First-principles data

orthorhombic ordered Hg0.25Mg0.75Te [Amm2] | HSE06 | computed smallest valence-to-conduction band gap at the same k-point: 1.716 eV
tetragonal La2Mn2O3Te2 [I4/mmm], -2.4% biaxial strain in the (100) plane | r2SCAN | net spin moment: 0.00 μB per atom
hexagonal Sb2Te [P-3m1], -0.8% uniaxial strain along [1-100] | rVV10 | DOS near E_F (about ±0.2 eV): 0.060 states/eV per atom | strain energy per atom: 0.343 meV per atom | axial stress under uniaxial loading (tensile positive): -0.368 GPa
alpha-PbBiVO5, -0.5% uniaxial strain along [001] | optB86b-vdW | computed electronic band gap: 2.80 eV
monoclinic ordered Ge0.125Si0.875 [Cm], -2.4% biaxial strain in the (001) plane | GLLB-SC | computed electronic band gap: 0.57 eV
1T-ZrTe2, +2% uniaxial strain along [11-20] | rVV10 | atomic volume: 31.7 Å³/atom
Ti4N [Cmmm] | r2SCAN+rVV10 | atomic volume: 14.5 Å³/atom
cubic Mn8CN [Fm-3m] | OFR2 | heat of formation: 0.02 eV per atom
orthorhombic FeAl [Imma], +3% biaxial strain in the (001) plane | LDA | net spin moment: 0.92 μB per atom
tetragonal ordered MgCd1.5Zn0.5Sc [P-4m2] | PBEsol | electron-phonon resistivity at 300 K: 12.3 uOhm cm
coesite (SiO2) | r2SCAN | static dielectric constant ε_0: 5.1; vs lab value: SiO2 (amorphous, fused quartz): static permittivity 3.9 (at 1 MHz)
tetragonal NiCuIn4 [P4/mmm] | HSE06 | atomic volume: 20.3 Å³/atom
Ba2AuP [R3m] | mBJ | electron effective mass: 0.55 m_e
tetragonal Y2PdAg [P4/mmm] | optB88-vdW | heat of formation: -0.64 eV per atom
Zn2ZrO4 [Imma] | r2SCAN+D3(BJ) | min. optical phonon freq. at Γ (imag. as negative): 47.37 1/cm | average ε_∞: 4.265 | directionally averaged long-wavelength refractive index: 2.065
rhombohedral CoNi2Cu [R-3m] | r2SCAN | DOS near E_F (about ±0.2 eV): 0.852 states/eV per atom | average Fermi velocity: 3.958 10⁵ m/s | spin polarisation near the Fermi level: -66.27 % | maximum spin magnetic moment on a single atom: 1.986 μB
Cd2Sn2P3Sb [C2] | r2SCAN | unit-cell edge length a: 13.33 angstrom | lattice parameter b: 6.060 angstrom | lattice constant c: 6.122 angstrom | mass density: 5.087 g/cc | ⟨d_NN⟩: 2.577 angstrom | angle between the a and c axes of the conventional cell: 116.6 degrees
Ti4LiAg [P4/mmm] | PBEsol | (ρλ)_ab: 19.31 10⁻¹⁶ Ω m² | product of resistivity and electron mean free path along the c direction: 15.54 10⁻¹⁶ Ω m² | polycrystalline Poisson's ratio ν (Hill average): 0.297 | polycrystalline longitudinal sound velocity: 4.611 km s⁻¹ | speed of sound (shear waves, polycrystal): 2.479 km s⁻¹ | elastic Debye temperature θ_D: 318.4 K
monoclinic ordered SrMgSi0.25Ge0.75 [Pm] | PBEsol | Hill shear modulus: 34.26 GPa | modulus of elasticity (Hill average): 81.84 GPa | maximum zone-centre phonon frequency ω_max of the modelled cell: 264.1 1/cm | alloy formation enthalpy from the Pnma parent compounds SrMgSi and SrMgGe: 0.078 meV per atom | polycrystalline Poisson's ratio ν (Hill average): 0.195 | polycrystalline longitudinal sound velocity: 4.850 km s⁻¹
tetragonal Ru2CuAl [P4/mmm] | WC (remark: doubtful: it includes the strain energy of another functional's geometry) | heat of formation: -0.10 eV per atom
monoclinic TiAl5 [Cm] | HSE12 | computed electronic band gap: 0.00 eV
YScIn2N4 [P-42m] | rSCAN | heat of formation: -0.91 eV per atom
orthorhombic CN [Pnnm], +2.4% biaxial strain in the (010) plane, other dimensions held | RS-DDH (remark: doubtful: the cell may not be fully relaxed) | computed electronic band gap: 5.29 eV
La2WN4 [Fddd] | r2SCAN+D3(BJ) (remark: without LO-TO splitting) | highest Γ-point phonon frequency: 919 1/cm
trigonal W3SnS7Se [P3m1] | HSE06+D3(BJ) (remark: doubtful) | computed smallest valence-to-conduction band gap at the same k-point: 1.744 eV
tetragonal Na2MgSiTe4 [I-42m] | PBEsol | harmonic average of the effective mass of holes over crystal directions: 0.611 m_e | Hill shear modulus: 9.36 GPa | modulus of elasticity (Hill average): 24.88 GPa | c11: 30.16 GPa | c12: 23.36 GPa
Ti4IrAg [P4/mmm], at 2 GPa | PBEsol | min. optical phonon freq. at Γ (imag. as negative): 89.08 1/cm
zinc-blende MgSe [F-43m], +1.6% biaxial strain in the (001) plane, other dimensions held | r2SCAN | ⟨d_NN⟩: 2.599 angstrom | shortest center-to-vertex distance in the Se coordination polyhedron: 2.599 angstrom | longest center-to-vertex distance in the Se coordination polyhedron: 2.599 angstrom
hexagonal BaCu2 [P6/mmm], on the lattice of BaAu2 | HSEsol | computed electronic band gap: 0.00 eV
tetragonal Ca2AuAl7 [P4mm] | PBEsol | B_0: 70 GPa
orthorhombic CaB2O4 [Cccm] | PBEsol | B_0: 113 GPa
cubic Na2LiRhH6 [Fm-3m] | vdW-DF3-opt1 | computed electronic band gap: 3.01 eV